Computed values

The (100) surface plane of Cr₂MnTeO₈ [Cmmm, #65] (9.5 Å thick film) was studied in MS0 (remark: not the ground state; doubtful: it includes the strain energy of another functional's geometry), where its surface energy σ equals 1.04 J m-2.